Within LAK on r2SCAN geometries, MgZnO₂ (Pmc21) with 12.5% of the Zn sites occupied by Nb (2.6×10²¹ cm⁻³) (ordered alloy host, neutral dopants in a periodic supercell, lattice fixed at undoped r2SCAN values, C_s site, without spin-orbit coupling) (remark: not checked against measurements; the host is distorted throughout the cell; another form is close in energy, and other methods may prefer it) is found to have a mean energy of the minority-spin Nb d level in the conduction band above the valence band edge of 5.48 eV, an onset of the minority-spin Nb d-derived conduction-band states above the VBM of 4.71 eV, an upper edge of the minority-spin niobium d level in the conduction band above the valence-band maximum of 6.04 eV, a minority-spin Nb d-level occupancy in the CB of 0.0 % and a Nb-projected weight of the minority-spin Nb d level within the conduction band of 66 %.